Calculated properties

| Formula | Case | Method | Remark | Result |
|---|---|---|---|---|
| single hafnium adatom on suspended monolayer WSe2 (1H polytype) without defects | at the minimum-energy position | r2SCAN+rVV10 | a lower state that displaces an atom of the sheet isn't counted | distance from the sheet's mid-plane 0.00 Å; Bader charge of Hf 1.63 e; Hirshfeld moment of Hf 0.00 μB; net spin moment 0 μB; shortest Hf-Se distance 2.50 Å; shortest Hf-W distance 2.51 Å |
| the aqueous cleavage of the Si-O bond of SiF3-OSi(OH)2F (a cluster model of SiO2) by OH⁻ | 3 further explicit waters, etchant at 1 mol/L, associative path | ωB97M-V/C-PCM//B3LYP-D4 | this method missed its lab check; the vibrations don't confirm a saddle | Gibbs energy of the first transition state relative to the separated reactants (Si-O forms, 25 °C) -34.6 kJ/mol |
| Y-doped zinc-blende Al0.75Sc0.25N (16.7% of cations replaced) | unstressed, disorder represented by a single Al28Sc12Y8N48 quasirandom cell | DFT (r2SCAN) | not checked against measurements | energy relative to the wurtzite phase 125.7 meV per formula unit |
| gaseous LaMe2 | name: dimethyllanthanum | binary-encounter-Bethe (BEB) theory on Hartree-Fock orbitals with an ωB97M-V threshold | not checked against measurements; Hartree-Fock's electronic state may differ from DFT's | total electron-impact ionization cross section at 50 eV 13.6 Å²; total electron-impact ionization cross section at 70 eV 13.5 Å²; total electron-impact ionization cross section at 100 eV 12.6 Å²; total electron-impact ionization cross section at 200 eV 9.41 Å²; total electron-impact ionization cross section at 500 eV 5.29 Å²; total electron-impact ionization cross section at 1000 eV 3.16 Å² |
| amorphous phase of InGaZnO4 (270 K/ps quench) | O atom (bonded to 3 In and 1 Ga; 3.64 Å from the defect) at an O vacancy (charge +2; the missing O was bonded to 1 In, 1 Ga and 1 Zn; nearest metals Zn at 2.1 Å, In at 2.5 Å, Ga at 3.0 Å, Ga at 3.1 Å and Ga at 3.5 Å) | HSE06 on r2SCAN geometries | such values missed their lab check; a learned potential made the glass | quadrupole coupling C_Q of ¹⁷O 3.07 MHz |
| N_O defect in a-In-Ga-Zn-O with a cation ratio of In:Ga:Zn = 1:2:1 | site mean | DFT (r2SCAN) | a learned potential made the glass; not checked against measurements, and a related check on crystals missed; the sites that gave a value needn't be typical | reaction energy of filling the O vacancy (negative if favourable) (from ½N2, charge 0 when empty and -1 when filled, Fermi level at the conduction band minimum) 0.18 eV; reaction energy of filling the O vacancy (negative if favourable) (from ½N2, charge +2 when empty and -1 when filled, Fermi level at the conduction band minimum) 0.27 eV |
| clean RuAl(110) | surface Ru atom (bonded to 6 Al and 4 Ru, and to C and Co of the adsorbate; 0.2 Å above the adsorbate-free surface's top heavy atom; one of 2 alike) beside reacted dicobalt hexacarbonyl tert-butylacetylene (split into C10H9Co2O4 (on Al and Ru), 2 × CO (on Ru) and H (on Ru)), coverage 1.00 × 10¹⁴ cm⁻² | r2SCAN ΔSCF on r2SCAN+rVV10 geometries | its lab check passed, but had no case like this; other products may be lower | core-level Ru 3d5/2 binding-energy shift (relative to the substrate's own line) 0.75 eV; initial-state part of the Ru 3d5/2 shift (relative to the substrate's own line) 0.56 eV; final-state (screening) part of the Ru 3d5/2 shift (relative to the substrate's own line) 0.19 eV |
| Al-terminated θ-CuAl2(100) with a flat, clean surface | terminated with the top layer 1.09 Å above the next ((Al)) layer, surface cell area 115 Å² | DFT (r2SCAN) | not checked against measurements; the bare face reconstructs in this cell | fraction of reflected electrons that keep their in-plane wavevector 0.73; fraction of electrons reflected into another band 0.24 |